Compound  Symmetry  Functional  5d orbital population per Gd atom (occupied states)  4f orbital population per Gd atom (occupied states)  Centroid of the occupied Gd 4f PDOS (E_VBM = 0) [eV]  5s orbital population per Sb atom (occupied states)  Centroid of the occupied Sb 5s PDOS (E_VBM = 0) [eV]  5p orbital population per Sb atom (occupied states)
GdSbTe₃  R3m, No. 160  r2SCAN+rVV10  2.0  7.1  -5.24  1.9  -8.95  2.7